Computed values

At the PBEsol level, HfNb2WO10 (space group P4) (at 10 GPa) shows a median photon energy hν for optical transitions of 6.596 eV.
According to TM, FrKGaAgCl6 (space group F-43m) has a median photon energy hν for optical transitions of 8.471 eV.
According to SOGGA11-X, AuAgSiSSe2 (space group P2_1) (remark: doubtful: the result may owe much to the strain of another method's geometry) has a median photon energy hν for optical transitions of 8.255 eV.
At the r²SCAN level, Cs2AgRhCl6 (space group Fm-3m) shows a median photon energy hν for optical transitions of 4.897 eV.
According to WC, Ga2AgPSe2 (space group I-4m2) has a median photon energy hν for optical transitions of 3.978 eV.
At the r2SCAN+rVV10 level, CO2 (space group R-3m) (under 1.5 GPa pressure) shows a median photon energy hν for optical transitions of 10.11 eV.
According to r²SCAN, CdHfF6 (space group P4/mmm) has a median photon energy hν for optical transitions of 12.24 eV.
At the HSE06+BSE level, Mg2C3 (space group Pnnm) shows a median photon energy hν for optical transitions of 6.134 eV.
According to rev-vdW-DF2, SO3 (space group P21/c) (+2% biaxial strain in the (001) plane) has a median photon energy hν for optical transitions of 10.08 eV, a strain-induced change in total energy of 0.754 meV atom⁻¹ and a direction-averaged in-plane stress σip (positive for tension) of 0.862 GPa.
At the r2SCAN+D3(BJ) level, SnHgAg2S2Se2 (space group C2) (remark: doubtful) shows a median photon energy hν for optical transitions of 3.252 eV.
According to r2SCAN+D3(BJ), Zr2Ti2S7Se (space group P3m1) (constrained to the Hf2Zr2S7Se lattice) has a median photon energy hν for optical transitions of 3.004 eV.
According to r²SCAN, VCdZnN3 (space group Cm) (constrained to the ZnCdTaN3 lattice) has a median photon energy hν for optical transitions of 4.406 eV.